Calculations on rhombohedral Li2MgC2O6 (space group R-3) with GGA-PBEsol yield an elastic constant C44 of 5.12 GPa.
With PET-OMAD-S (machine-learned potential), we obtain for trigonal Ba2TiNbS6 (space group P-3m1) a volume of 22 Å³/atom.
Calculations on Ba3ZrSn2O9 (space group Cmmm) with SevenNet-0 (machine-learned potential) yield an energy of formation of -2.6 eV/atom.
With PBE+U, we obtain for orthorhombic Li2CrGeO5 (space group Pmn21) a lattice constant a of 6.435 Å, a lattice constant b of 4.553 Å and a lattice constant c of 6.707 Å.
Calculations on tetragonal TiRu2Al (space group P4/mmm) with GGA-PBE yield a density of states within about 0.2 eV of the Fermi level of 0.618 states/eV per atom and a mean Fermi velocity of 3.892 10⁵ m/s.
With LDA, we obtain for fcc Ir a density of states within about 0.2 eV of the Fermi level of 0.938 states/eV per atom and a mean Fermi velocity of 7.786 10⁵ m/s.
Calculations on Pb2SSe (space group R-3m) with GGA-PBE yield a lowest optical phonon at the zone centre (negative if imaginary) of 29.20 cm⁻¹.
With r²SCAN, we obtain for cubic ZrCoBi (space group F-43m) (uniaxially strained by +1.5% along [110]) a calculated band gap of 1.1 eV.
With GGA-PBE, we obtain for trigonal Pt4NiAl5 (space group P3m1) a density of 9.522 g/cm³, a mean distance to the nearest neighbour of 2.516 Å, a lattice constant a of 3.911 Å, a lattice constant c of 12.82 Å and a mean distance from the Al site to its first shell of neighbours of 2.606 Å.
With PBE+D3(BJ), we obtain for hexagonal ordered W0.5Mo0.5S2 (space group P-6m2) an energy of formation of -1.0 eV/atom.
With GGA-PBE, we obtain for Ta2Nb2C2TeS (space group Pmm2) a longest distance from C to its first shell of neighbours of 2.374 Å.
With r²SCAN, we obtain for tetragonal ordered InSb0.5As0.5 (space group P-4m2) a lowest optical phonon at the zone centre (negative if imaginary) of 37.91 cm⁻¹.
With PET-OMAD-S (machine-learned potential), we obtain for In3NPAs (space group P3m1) an elastic constant C44 of 23.93 GPa, a Poisson's ratio (Hill average) of 0.330, a Vickers hardness (empirical estimate) of 4.149 GPa, a longitudinal speed of sound in a polycrystal of 4.375 km/s, a transverse speed of sound in a polycrystal of 2.205 km/s and an elastic Debye temperature of 259.8 K.
Calculations on hexagonal close-packed Ag ((10-10)-plane biaxial strain: +2.4%) with optB88-vdW (remark: doubtful) yield an energy relative to the unstrained cell of 9.018 meV/atom.
Calculations on PbZnSe2 (space group P63mc) with r²SCAN yield a calculated smallest direct gap of 1.624 eV.
Calculations on hexagonal Ti12In2GaSn (space group P-6m2) with MACE-MPA-0 (machine-learned potential) yield a volume of 18 Å³/atom.